Simulation summary

| formula | symmetry | theory | result |
|---|---|---|---|
| BaSn2Te3 | P-3m1 | r2SCAN+SOC | spin splitting ΔE_VB 0.00 meV; valence-band spin-splitting strength α_v 0.00 eV Å; spin splitting of the conduction band 0.00 meV; k-linear conduction-band spin-splitting coefficient 0.00 eV Å |
| Mo3Na2O12Zr | C2/c | r2SCAN+SOC | spin splitting ΔE_VB 0.00 meV; valence-band spin-splitting strength α_v 0.00 eV Å; spin splitting of the conduction band 0.00 meV; k-linear conduction-band spin-splitting coefficient 0.00 eV Å |
| CHF2KO4S2 | P21/c | r2SCAN+SOC | spin splitting ΔE_VB 0.00 meV; valence-band spin-splitting strength α_v 0.00 eV Å; spin splitting of the conduction band 0.00 meV; k-linear conduction-band spin-splitting coefficient 0.00 eV Å |
| BaRbS4V | P21/m | r2SCAN+SOC | spin splitting ΔE_VB 0.00 meV; valence-band spin-splitting strength α_v 0.00 eV Å; spin splitting of the conduction band 0.00 meV; k-linear conduction-band spin-splitting coefficient 0.00 eV Å |
| thallium lead iodide | Cmcm | r2SCAN+SOC | spin splitting ΔE_VB 0.00 meV; valence-band spin-splitting strength α_v 0.00 eV Å; spin splitting of the conduction band 0.00 meV; k-linear conduction-band spin-splitting coefficient 0.00 eV Å |
| 2H-MoSeS | P63mc | r2SCAN+SOC | spin splitting ΔE_VB 0.00 meV; spin splitting of the conduction band 8 meV |
| NaRaH3 | Pm-3m | r2SCAN+SOC | spin splitting ΔE_VB 0.00 meV; valence-band spin-splitting strength α_v 0.00 eV Å; spin splitting of the conduction band 0.00 meV; k-linear conduction-band spin-splitting coefficient 0.00 eV Å |
| CuSSe2TlZr | Cmcm | r2SCAN+SOC | spin splitting ΔE_VB 0.00 meV; valence-band spin-splitting strength α_v 0.00 eV Å; spin splitting of the conduction band 0.00 meV; k-linear conduction-band spin-splitting coefficient 0.00 eV Å |
| Br2ClSc2 | C2/m | r2SCAN+SOC | spin splitting ΔE_VB 0.00 meV; valence-band spin-splitting strength α_v 0.00 eV Å; spin splitting of the conduction band 0.00 meV; k-linear conduction-band spin-splitting coefficient 0.00 eV Å |
| Cs2O12SnW3 | C2 | r2SCAN+SOC | spin splitting ΔE_VB 4 meV; spin splitting of the conduction band 200 meV |
| IO4PbW | C2/m | r2SCAN+SOC | spin splitting ΔE_VB 0.00 meV; valence-band spin-splitting strength α_v 0.00 eV Å; spin splitting of the conduction band 0.00 meV; k-linear conduction-band spin-splitting coefficient 0.00 eV Å |
| ZnGaAlTe2Se2 | P1 | r2SCAN+SOC | spin splitting ΔE_VB 0.00 meV; valence-band spin-splitting strength α_v 0.17 eV Å; spin splitting of the conduction band 5 meV; k-linear conduction-band spin-splitting coefficient 0.22 eV Å |